r2SCAN run on alpha-quartz SiO₂, oxygen divacancy (V_{O}–V_{O}), total spin moment of 1 μB in the +3 charge state and 0 μB in the +2 charge state, with a metastable structure in the +2 charge state (remark: one charge is never the lowest (negative U); an unsure charge correction) finished: total mass-weighted distortion ΔQ (+3/+2) = 10.75 amu^½ Å, largest shift in atomic position between the relaxed +3 and +2 charge states = 1.74 Å